Within LDA, Zr₂Zn₃Ga (Pmm2) is found to have a formation energy of -0.5 eV/atom. Within r²SCAN-L, ScAlGa (Cmcm) is found to have a formation energy of -0.5 eV/atom.